First-principles data

Compound & System & Method & Remark & Core-level F 1s binding-energy shift (relative to F bonded to B in gaseous BF3) [eV] \\
\hline
bare (001) surface of monoclinic HfO$_{2}$ & F atom (bonded to B, and to Hf of the surface; F-B 1.45 Å, F-surface Hf 2.29 Å) of intact adsorbed BF3, adsorbed at an areal density of 0.95/nm² & HSE06 ΔSCF on r2SCAN+rVV10 geometries & not checked against measurements; the surface is metastable, as it has a lower form; partly dissociated, with a bond stretched by over 18%; at best metastable, as a reacted form is lower; a bond of the surface opens & -2.66 \\